Computed values

GGA-PBE predicts that Tm₄Pt₇Al₆ in Im-3m has a formation energy per atom of -1.14 eV/atom.
r²SCAN gives Na₂Ca₂ThO₅ in C2/m a formation energy per atom of -2.96 eV/atom.
r²SCAN predicts that K2Au3 in R-3m has a formation energy per atom of -0.34 eV/atom.
r²SCAN+rVV10 predicts that BaBe2As2 in I4/mmm has a formation energy per atom of -0.80 eV/atom.
r²SCAN predicts that ZrNb₂B₂ in Pmmn (without spin polarization) has a formation energy per atom of -0.65 eV/atom.
r²SCAN+U predicts that KCrCl₃ in P2₁2₁2₁ has a formation energy per atom of -1.73 eV/atom. As measured, KCrCl3 (phase not stated) has a formation enthalpy of -203.7 kcal/mol.
r²SCAN+U+rVV10 predicts that Cs₂AgMnCl₆ in P4/mmm has a formation energy per atom of -1.66 eV/atom.
GGA-PBE predicts that DyPtSi in P6₃/mmc has a formation energy per atom of -1.14 eV/atom.